| compound | method | remark | energy of the quartet relative to the doublet [kJ/mol] |
|---|---|---|---|
| gaseous Rh(CH3)3F3 | PBE0-D3(BJ)//ωB97X-D3(BJ) | a species has a lower, rearranged form | 72.2 |